Calculated properties

compound; symmetry; system; functional; remark; formation energy E_f [eV]
manganese metal; #63; neutral B interstitial, 24-atom supercell, referenced to the pure elements; HSE06 hybrid DFT; doubtful: it includes the strain energy of another functional's geometry; -0.1